{"compound": "AlS₂Tl", "space_group": "#140", "method": "PET-OMat-S (machine-learned potential)", "formation energy [eV per atom]": -0.84}
{"compound": "YNi3Si2", "space_group": "Cmmm", "method": "r2SCAN", "formation energy [eV per atom]": -0.70}
{"compound": "AuGeSb", "space_group": "#198", "method": "r2SCAN+rVV10", "remark": "doubtful: it includes the strain energy of another functional's geometry", "formation energy [eV per atom]": 0.00}
{"compound": "Cl₄Cu₂Zn", "space_group": "#111", "method": "PBEsol", "formation energy [eV per atom]": -0.75}
{"compound": "InNbRh₂Ta", "space_group": "#63", "method": "PBEsol", "formation energy [eV per atom]": -0.38}
{"compound": "AlCu₂GaS₂Se₂", "space_group": "#1", "method": "HSE06", "formation energy [eV per atom]": -0.79}
{"compound": "HfZr2TiN4", "space_group": "Pmmm", "method": "AM05", "remark": "doubtful: it includes the strain energy of another functional's geometry", "formation energy [eV per atom]": -2.01}
{"compound": "PtS₆TiZr", "space_group": "#156", "method": "r2SCAN+D3(BJ)", "formation energy [eV per atom]": -1.31}
{"compound": "Br₄InNaRb₂", "space_group": "#10", "method": "r2SCAN+rVV10+SOC", "formation energy [eV per atom]": -1.73}
{"compound": "HfPtRhIn", "space_group": "F-43m", "method": "PBEsol", "formation energy [eV per atom]": -0.77}
{"compound": "La4SnP", "space_group": "P4/mmm", "method": "r2SCAN", "formation energy [eV per atom]": -0.83}
{"compound": "Cd₆HgS₆Se", "space_group": "#160", "method": "HSE06", "formation energy [eV per atom]": -0.71}